r2SCAN with semicore states run on amorphous oxide of In and Ga in the atomic ratio 1:1, Ga atom (bonded to 4 O at 1.79 to 1.91 Å), defect-free, melt-quenched sample 7 (remark: such values missed their lab check; a learned potential made the glass) finished: ⁷¹Ga NMR quadrupolar coupling parameter C_Q = 22.5 MHz
HSE run on O_i defect in amorphous In-Ga oxide, cation ratio In:Ga = 1:5, site in which it sits as a peroxide ion with charge 0, one O having Ga neighbours at 1.97, 2.01 Å and the other Ga at 1.95 Å plus In at 2.23 Å, Fermi level at E_CBM, μ_O = ½E_tot(O2) (remark: a learned potential made the glass; not checked against measurements, and a related check on crystals missed; one site in one model) finished: formation energy of the defect in the -2 charge state = -1.44 eV
r2SCAN+rVV10//rev-vdW-DF2 run on reaction Co(iPr-amd)2* → Co(CH3CH(CH2)NC(CH3)NCH(CH3)CH3)(iPr-amd)* + H* on Co/Si-terminated CoSi(100) precovered with 10.2 H per nm², 1.56 nm² cell, iPr-amd: N,N'-diisopropylacetamidinate (remark: the same calculation in rev-vdW-DF2 missed its lab check on clean surfaces' barriers; the energy of spin polarization is rev-vdW-DF2's; close to its periodic image, so may depend on the cell's size; the slab's lower magnetic state isn't used; may be bound too weakly, as this method favours another spin) finished: activation energy from the adsorbed reactant = 0.71 eV
RPBE-D3//r2SCAN+rVV10 run on CF2 adsorbed on the bare a-HfO2 surface (a = amorphous), intact molecule, surface coverage 0.84 nm^-2 (remark: not checked against measurements; one small patch, and a learned potential made the glass; at best metastable, as a reacted form is lower in r2SCAN+rVV10) finished: adsorption energy (negative if bound) = -1.66 eV
r2SCAN + harmonic transition-state theory run on excess oxygen atom in a-TiSi, averaged over structural models, excluding tunneling (remark: not checked against measurements; a site's energy may be too low, if the glass itself settled; a most stable site has a host atom moved to another place, and a lower one may have been missed; for H in metallic glasses such barriers are mostly above the measured ones; a learned potential made the glass; may be off by several orders of magnitude) finished: decadic logarithm of the 25 °C diffusion constant in m²/s = -41.4, decadic logarithm of the 100 °C diffusion constant in m²/s = -34.4
r2SCAN ΔSCF on r2SCAN+rVV10 geometries run on bare β-Ga2O3(010), surface Ga atom (bonded to 4 O, and to C of the adsorbate; 0.3 Å above the adsorbate-free surface's top heavy atom) beside reacted hexafluorobutadiene (split into F (on Ga) and C4F5 (on Ga and O)), coverage 0.73 per nm² (remark: its lab check passed, but had no case like this; the surface is metastable, as it has a lower form; other products may be lower) finished: XPS chemical shift of Ga 2p3/2 from the substrate component = 0.41 eV, initial-state contribution to the substrate-referenced gallium 2p3/2 binding-energy shift = 0.63 eV, Ga 2p3/2 final-state shift vs. the substrate line = -0.22 eV
r²SCAN run on amorphous oxide of Ga and Zn in the atomic ratio 1:5, Zn atom (bonded to 4 O; 3.86 Å from the defect) at an O vacancy holding two H (charge +2; as one H on metal and a hydroxyl; the missing O was bonded to 4 Zn; nearest metals Zn at 1.9 Å, Zn at 1.9 Å, Zn at 2.3 Å, Zn at 2.9 Å and Zn at 3.1 Å) (remark: such values missed their lab check; a learned potential made the glass) finished: C_Q(⁶⁷Zn) = 20.5 MHz, asymmetry η_Q of the quadrupole coupling tensor = 0.73
PBEsol on HSE06 geometries run on zinc-blende InP in F-43m, Mg on In's site next to a vacancy of P, charge +1, spin 1/2, about C3v symmetry, nucleus: P with 4 In at 2.52 to 2.59 Å, 2.52 Å from the atom with the most spin, mean of 6 alike (remark: this charge is never the stable one; the isotropic part lacks core polarization; in a test radical the isotropic part was over 25% off the all-electron value) finished: A_iso(³¹P) = 9.66 MHz, ³¹P dipolar HFC A_dip (A∥ = A_iso + 2A_dip) = 5.15 MHz
r²SCAN run on amorphous indium gallium zinc oxide with an atomic ratio of In:Ga:Zn = 2:3:1, Ga atom (bonded to 6 O; to 5 O without the defect; 2.48 Å from the defect) at an O vacancy holding two H (charge +2; as one H on metal and a hydroxyl; the missing O was bonded to 2 In and 2 Ga; nearest metals Ga at 1.9 Å, Ga at 2.4 Å, In at 2.5 Å, In at 3.0 Å and In at 3.4 Å) (remark: such values missed their lab check; a learned potential made the glass) finished: ⁷¹Ga NMR quadrupolar coupling parameter C_Q = -10.2 MHz, asymmetry η_Q of the quadrupole coupling tensor = 0.77
harmonic transition-state theory on rev-vdW-DF2 run on reaction HfH(cyclo[CCHCHCHCH])(NH)Cl* → Hf(cyclo[CCHCHCHCH])(NH)Cl* + H* on Hf/N-terminated HfN(100) (remark: this method missed its lab check on barriers) finished: log10 k_f(200 °C) in s⁻¹ = 5.7, log10 k_f(300 °C) in s⁻¹ = 6.9, log10 k_f(400 °C) in s⁻¹ = 7.7, log10 of the backward rate constant in site⁻¹ s⁻¹ at 300 °C and unit coverages = 9.9
transition-state theory on r2SCAN+rVV10 run on isolated Ir adatom on Ag(111) under 1.5% biaxial tensile strain (remark: not checked against measurements; the saddle is unconfirmed; functionals disagree on its spin; only a scale, as the barrier is under 3 kT) finished: single-path hopping rate in the most favorable direction at 25 °C = 3.7e+11 s⁻¹, single-path hopping rate in the most favorable direction at 100 °C = 4.9e+11 s⁻¹, single-path hopping rate in the most favorable direction at 250 °C = 6.9e+11 s⁻¹, single-path hopping rate in the most favorable direction at 400 °C = 8.4e+11 s⁻¹
r2SCAN+rVV10 run on α-cristobalite SiO2(101) surface with 4.9 single silanol groups per nm², band of the Al-O stretch of O bonded to Al and Hf (mixed with the Hf-O stretch of OH bonded to Hf; one mode per cell) at the reacting site after the step Hf-O-H* + AlMe3 → Hf-O-AlMe2* + CH4 (earlier: HfCl4 binds at O-H and loses Cl as HCl, then H2O replaces the grafted group's Cl with OH, releasing HCl (three times)), computational cell 1.6 nm² in area (remark: not checked against measurements; the product may have lower forms; less sure, as it couples to atoms that were held) finished: infrared intensity per cell for polarization perpendicular to the surface = 0.7 km/mol
r²SCAN run on excess oxygen atom in a-Ti47N33O20, one model cell, bottleneck saddle of the easiest infinite path, saddle neighbours Ti 1.93/2.00/2.08/2.15 Å, ZPE not included (remark: not checked against measurements; the glass itself settled at a site, which makes this unsure; a most stable site has a host atom moved to another place, and a lower one may have been missed; an unconverged hop may be higher; exchange with the host's own atoms wasn't searched, and may be easier; for H in metallic glasses such barriers are mostly above the measured ones; a learned potential made the glass) finished: diffusion barrier = 3.19 eV
TASK on r2SCAN geometries run on Zr_Zn-doped Zn2SnO4 (P4122) at 12.5% site fraction, 3.1×10²¹ Zr/cm³, neutral dopant in a periodic supercell, site coordinated by 4 O, undoped r2SCAN lattice parameters, site symmetry 1, without SOC (remark: not checked against measurements) finished: computed band gap of the pristine host = 2.893 eV
HSE run on Si, Se-Sb pair (Se_Si–Sb_Si), charge 0, spin 1/2, about C3v symmetry, nucleus: Si with 3 Si at 2.33 to 2.34 Å and 1 Se at 2.42 Å, with the most spin, mean of 3 alike (remark: probably depends on the cell's size) finished: net unpaired spin inside the atomic Voronoi polyhedron = 0.103 electrons, N_s↑ − N_s↓ in the atom's PAW sphere = 0.003 electrons, atomic p spin population ρ_p (PAW sphere) = 0.034 electrons
optB88-vdW//rev-vdW-DF2 run on N(CH3)2 ligand loss, Mo((CH3)3CN)2(N(CH3)2)2* → Mo((CH3)3CN)2(N(CH3)2)* + N(CH3)2*, on the (110) surface of molybdenum carrying 9.1 preadsorbed CO per nm², slab area 1.75 × 10⁻¹⁴ cm² per cell (remark: the same calculation in rev-vdW-DF2 missed its lab check on clean surfaces' barriers; it binds differently on the clean surface) finished: coverage-induced shift of the transition-state energy from its clean-surface value, both relative to the gas phase = 2.60 eV
r²SCAN run on amorphous oxide of Ga and Zn in the atomic ratio 1:2, Ga atom (bonded to 4 O; 2.29 Å from the defect) at interstitial H (charge -1; as a hydroxyl; nearest metals Ga at 2.3 Å, Zn at 2.4 Å, Zn at 2.6 Å, Zn at 2.7 Å and Zn at 3.0 Å) (remark: such values missed their lab check; a learned potential made the glass; metals trap two of the electrons, and in HSE06 such forms are almost never as stable as charge +1; includes a lasting rearrangement of the glass) finished: ⁷¹Ga NMR quadrupolar coupling parameter C_Q = 18.3 MHz, asymmetry η_Q of the quadrupole coupling tensor = 0.19
LAK on r2SCAN geometries run on amorphous oxide of In and Zn in the atomic ratio 1:2, H on metal at an O vacancy holding two H (charge 0) (remark: such values missed their lab check, which had only other elements; a learned potential made the glass; some sites include a lasting rearrangement of the glass) finished: ²H C_Q magnitude (mean of 16 sites) = 0.052 MHz, lowest absolute value of C_Q(²H) across 16 sites = 0.036 MHz, highest absolute value of C_Q(²H) across 16 sites = 0.098 MHz, 1σ width of the distribution of ²H quadrupolar coupling (C_Q) magnitudes over 16 sites = 0.014 MHz, average absolute quadrupolar coupling constant C_Q of H-2, 8 sites bonded to 1 In and 1 Zn = 0.056 MHz, average absolute quadrupolar coupling constant C_Q of H-2, 3 sites bonded to 1 In and 2 Zn = 0.050 MHz
RPBE//rev-vdW-DF2 run on the reaction Ir(EtCp)(chd)* → Ir(EtCp)* + chd* on Ir(111) precovered with 3.7 NH per nm², 1.61 nm² cell, chd: 1,3-cyclohexadiene (remark: the layer has a lower arrangement that the search missed; the search may have missed a lower arrangement of the layer; the clean surface's value is doubtful; DFT didn't follow the whole path; it binds differently on the clean surface) finished: coverage-induced shift of the transition-state energy from its clean-surface value, both relative to the gas phase = 0.57 eV
r2SCAN+rVV10 run on rock salt GaN with Be on 16.7% of the cation sites and Zr on 16.7% of the cation sites, stress-free, one quasi-random Ga32Be8Zr8N48 cell finished: mean Bader net atomic charge on gallium = 1.70 e, mean Bader net atomic charge on zirconium = 2.40 e, mean Bader net atomic charge on beryllium = 1.72 e, mean Bader net atomic charge on nitrogen = -1.82 e
r2SCAN on HSE06 geometries run on HfZrO4 in Pc, W-F pair (W_Hf–F_O), polar orthorhombic phase, Hf and Zr in alternate (001) planes, charge +1, spin 1, on the O site with 2 Hf and 1 Zr at a mean 2.11 Å, about C1 symmetry, nucleus: Hf with 7 O at 2.05 to 2.26 Å, 3.48 Å from the atom with the most spin (remark: hardly checked against measurements for such a metal; the isotropic part lacks core polarization) finished: Hf-177 isotropic HFCC = 6.61 MHz, ¹⁷⁷Hf anisotropic hyperfine parameter b (A∥ = a + 2b) = 0.33 MHz
HSE06 (partly with r2SCAN force constants) + T-matrix and Boltzmann transport run on GaN, W-on-Ga substitution, defect conc. 1E20/cm3, q = +1, 2 unpaired e⁻, directional avg., excl. free-carrier scattering (remark: the same calculation in r2SCAN missed its lab check on dopants that give free carriers; the defect's scattering is probably a little low; leaves out scattering by the defect's spin or reorientation; from a small supercell, whose images affect the defect strongly) finished: phonon thermal conductivity at 300 K with defect-induced force-constant changes but no mass difference = 154 W/(m K)
r2SCAN+rVV10 run on polar orthorhombic (Pca21) Hf0.5Zr0.5O2 with Gd on 12.5% of the cation sites and compensating vacancies on 3.12% of the O sites, clamped to the polar phase's (111) plane at +2% biaxial strain, in its own lowest orientation, one quasi-random Hf14Zr14Gd4O62 cell (remark: the best-oriented polar phase is strongly distorted) finished: volume per cation = 35.01 Å³, (σ_xx + σ_yy)/2 with z along the plane normal, tensile positive = 5.2 GPa
DD-r2SCAN run on tetragonal rutile SnO2, N-on-O substitution, spin magnetic moments of 2 and 1 μB in charge states +1 and 0, respectively (remark: one charge is never the lowest (negative U); such barriers missed their lab check, and real ones can be far lower) finished: classical e⁻ capture barrier (CCD curve crossing, q_initial = +1) = 0.36 eV, Marcus barrier for conduction-band electron capture by the +1 charge state = 0.66 eV, classical hole-capture energy barrier from the crossing of the configuration-coordinate curves, initial charge 0 = 0.01 eV, activation barrier for capture of a hole at charge 0, Marcus model = 0.02 eV